First-principles data

Formula & Symmetry & System & Theory & Remark & Result \\
\hline
MgZrAl & - & (10-10) film, about 14 Å thick (on the ordered crystal's own axes), with In for the outermost Al & r²SCAN & doubtful: the average over energy may be far from the value at the Fermi level itself, and can even change the other way & N(E) within ~0.2 eV of E$_{F}$ 0.731 states/eV per atom \\
LaRuPdSi$_{2}$ & I$\bar{4}$m2 & - & GGA-PBEsol & - & B$_{0}$ 140 GPa \\
Mg$_{2}$BN$_{2}$Br & - & (010)-cut slab, thickness ≈ 10 Å, Ga substituted for the outermost B & GGA-PBEsol & - & electron affinity χ 3.1 eV \\
CaScAuTe$_{3}$ (001) surface & P2$_{1}$/m & 9.6 Å thick & HSE & - & electron affinity χ 4.0 eV \\